Simulation summary

We ran GGA-PBEsol on a (1 1 0)-oriented surface of Ti₂Ag₃ intermetallic (space group P4/nmm) (4.7 Å thick layer) and found that its magnetic moment is 0.13 Bohr magnetons per atom.

We ran HSE on the silver tin selenide Ag₂SnSe₃ (space group Fdd2) (remark: doubtful: it includes the strain energy of another functional's geometry) and found that its formation enthalpy is -0.31 eV atom⁻¹.

We ran r²SCAN on a neutral strontium-on-barium antisite defect (SrBa) in BaSrPd₂Zn₂ intermetallic (space group P-3m1) (supercell size: 24 atoms, reference: pure elements) and found that its energy of formation is -0.04 eV.

We ran r2SCAN+rVV10 on Hf2TiSe4Te2 (space group Cm) (remark: doubtful: it includes the strain energy of another functional's geometry) and found that its formation enthalpy is -1.28 eV atom⁻¹.

We ran HSE on a tantalum substitutional on niobium (TaNb) in niobium ruthenium boride Nb₂Ru₆B (space group Fm-3m) (on 1 of 8 sublattice sites) and found that its substitution energy is -0.27 eV.

When a cadmium substitutional on tin (CdSn) (site 1 of 8) in AuCuSn₂ intermetallic (space group P3m1) (on 1 of 24 sublattice sites) is calculated with r2SCAN+SOC (remark: doubtful: it includes the strain energy of another functional's geometry), the substitution energy is -0.01 eV.

When the (1 1 1) Cu3Au-type Cu₃Pt surface (4.2 Å thick layer) is calculated with r²SCAN, the nearest-neighbor distance averaged over all atoms is 2.542 angstrom, the slab thickness between the outermost nuclei is 2.138 angstrom and the smallest interatomic separation is 2.534 angstrom.

We ran MS-B86bl on a (1 0 0)-oriented surface of strontium silver germanide SrAgGe₃ (space group I4mm) (9.1 Å thick layer) and found that its WF is 3.55 eV.

When the (11-20) surface of RbHS (space group R3m) (10.3 Å film) is calculated with HSE12s, the electron affinity (EA) is 1.47 eV.

We ran PBEsol+DMFT on a neutral Hf vacancy (8-fold site) in Hf3Ru4Fe (space group P4/mmm) (32-atom cell) and found that its largest screened d-shell local moment in the paramagnetic phase is 2.870 μB and its max. instantaneous d moment is 3.030 μB.

We ran GGA-PBEsol on a neutral Ni-on-Cu antisite (next to 8 Cu and 2 Ni) in LaNiCu11 (space group P-1) (26-atom cell, from the pure elements) and found that its energy of formation is -0.09 eV.

When a neutral cadmium-site vacancy (VCd) in cesium magnesium cadmium arsenide CsMg₃CdAs₃ (space group Pmm2) (supercell size: 32 atoms, reference: pure elements) is calculated with MACE-MPA-0 (machine-learned potential), the energy of formation is 0.68 eV.

When CoIn₅ intermetallic (space group I4/mcm) is calculated with r²SCAN, the unit-cell parameter a is 7.092 angstrom and the unit-cell edge length c is 10.44 angstrom.

We ran LDA on a bismuth substitutional on sulfur (BiS) in chalcopyrite copper gallium sulfide (space group I-42d) (on 1 of 16 sublattice sites) (remark: doubtful: it includes the strain energy of another functional's geometry) and found that its substitution energy is 2.97 eV.

When a vanadium substitutional on hafnium in hafnium triselenide (space group P2₁/m) (on 1 of 8 sublattice sites) is calculated with r2SCAN+D3(BJ), the DOS near EF (about ±0.4 eV) is 0.176 states/eV per atom, the total spin magnetic moment of the cell is 0.000 μB and the largest local magnetic moment (spin contribution) is 0.001 μB.

We ran GGA-PBEsol on a neutral Al vacancy (site 5 of 6) in GaAl6N3P4 (space group R3m) (42-atom cell, from the pure elements) and found that its energy of formation is 2.61 eV.

We ran r²SCAN on CrPt₅ intermetallic (space group Cmmm) and found that its magnetic moment is 0.56 Bohr magnetons per atom.

We ran GGA-PBEsol on a tantalum substitutional on niobium (Ta_Nb) in Nb₂VMo₅ intermetallic (space group I4/mmm) (Ta doping level: 25%) and found that its DOS near EF (about ±0.4 eV) is 0.626 states/eV per atom.

We ran HSE on a (10-10)-oriented surface of ScNiAl intermetallic (space group P-62m) (17.7 Å thick layer) (remark: doubtful: it includes the strain energy of another functional's geometry) and found that its surface energy σ is 1.90 J/m^2.

When the (0 1 0) GaInS₂Se surface (space group Cm) (5.7 Å thick layer) is calculated with r2SCAN+SOC, the VBM depth below vacuum is 6.18 eV.

We ran RS-DDH on the tin lead titanium oxide SnPbTi₂O₆ (space group I4mm) and found that its computed E_gap is 2.30 eV.

When a neutral sulfur-site vacancy (VS) (site 9 of 9) in a sheet of Sn₄HfS₉Se (30-site supercell) is calculated with MVS, the electron affinity (EA) is 5.08 eV.

We ran LDA on a (1 1 0)-oriented surface of Sc₂RuIr intermetallic (space group Fm-3m) (9.0 Å thick layer) and found that its DOS near EF (about ±0.2 eV) is 0.886 states/eV per atom.

We ran optPBE-vdW on the (10-11) tin ditelluride surface (space group P-3m1) (9.3 Å thick layer) and found that its surface energy σ is 0.44 J/m^2.

When a sulfur substitutional on fluorine (SF) in PdNF (space group P-1) (on 1 of 12 sublattice sites) is calculated with GGA-PBEsol, the DOS near EF (about ±0.4 eV) is 0.282 states/eV per atom.

When a neutral platinum-on-scandium antisite defect (PtSc) in Sc₃PtGa₅ intermetallic (space group P-62m) (supercell size: 27 atoms, reference: pure elements) is calculated with GGA-PBEsol, the energy of formation is 2.03 eV.

We ran HSE on the (110) surface of AuSbTe (space group C2/c) (8.4 Å film) and found that its computed E_gap is 0.97 eV.

We ran MN12-SX on KAlSeS (space group C2) and found that its E_onset (α = 10 μm⁻¹) is 4.612 eV, its R at 589 nm is 12.14 %, its refractive index n (λ = 589 nm) is 2.069, its optical constant k at λ = 589 nm is 0.000, its refractive index n (λ = 193 nm) is 2.528 and its optical constant k at λ = 193 nm is 1.282.

When the (110) surface of La2NiSn4 (space group Amm2) (4.8 Å film) is calculated with r²SCAN, the WF is 3.45 eV.

When a (11-20)-oriented surface of gold copper gallium oxide AuCuGa₂O₄ (space group P-6m2) (6.0 Å thick layer) is calculated with r2SCAN+D4, the surface energy σ is 1.27 J/m^2.

When the (100) surface of Sr2Ag2Ga (space group C2/c) (10.0 Å film) is calculated with r²SCAN, the surface energy σ is 0.59 J/m^2.

We ran r²SCAN on a (1 1 0)-oriented surface of Zr₂Ag₃ intermetallic (space group I4/mmm) (4.7 Å thick layer) and found that its surface energy σ is 1.43 J/m^2.